DFT results

formula; symmetry; system; functional; remark; (3+/2+) defect level above the top of the valence band [eV]; (3+/2+) defect level below the bottom of the conduction band [eV]
α-silicon nitride; P31c; interstitial Al (Alᵢ); DD-RSH-CAM; "a lower state may be missing; this method missed its lab check"; 2.53; 4.72